DFT results

Within HSE06 hybrid DFT, tetragonal DyBi₂O₄I in P4/mmm (remark: 4f levels left out) is found to have a calculated least direct gap of 2.67 eV.

Within r2SCAN+U, tetragonal CsBa₂Ti₂F₁₁ in I4̄m2 is found to have a calculated least direct gap of 1.99 eV.